Calculated properties

Calculations on tetragonal SrMgZnAl₂ (I-4m2) (fixed SrMgZnGa₂ cell) with r2SCAN yield a room-temperature resistivity of 12.7 uOhm cm.
Calculations on Y2Ag (I4/mcm) with PBEsol yield a volume of 26.4 Å^3/atom.
With r2SCAN, we obtain for trigonal Cd₂Sn₄Se₅Te (P3m1) a DOS near E_F (about ±0.4 eV) of 0.072 states/eV per atom.
With r2SCAN+D3(BJ), we obtain for 1T-TaS₂ (+2.4% [11-20] uniaxial strain) a lowest q = 0 optical phonon frequency ν_opt (minus sign if imaginary) of 217.3 cm-1.
Calculations on tetragonal ZrTiRu (I4mm) with LDA (remark: doubtful: it includes the strain energy of another functional's geometry) yield a formation enthalpy of -0.44 eV atom⁻¹.
With r2SCAN, we obtain for rhombohedral MgZn₄SSe₄ (R3m) (at 4.5 gigapascals) a static dielectric constant ε_0 of 8.2.
Calculations on monoclinic Sr₂ZnAsSb (P2₁/m) with r2SCAN yield a formation enthalpy of -1.06 eV atom⁻¹.
With r2SCAN, we obtain for monoclinic Ag₄Ge₂S₄TeSe (Cm) (remark: doubtful) a hole eff. mass (directional harmonic avg.) of 0.275 m₀.
Calculations on trigonal LaGd₂Pb₉ (P-3m1) with PBEsol yield a formation enthalpy of -0.43 eV atom⁻¹.
Calculations on Ruddlesden-Popper Sr2TiO4 (I4/mmm) (+0.75% shear strain between [001] and [110]) with DSH yield a computed direct band gap of 4.930 eV.
Calculations on hexagonal MoVS₂Se₂ (P-6m2) with r2SCAN+D3(BJ) (remark: without LO-TO splitting) yield an ω_max(Γ) of 429 cm-1.
With SCAN+rVV10, we obtain for trigonal RbLiTiF₆ (P312) a formation enthalpy of -3.55 eV atom⁻¹.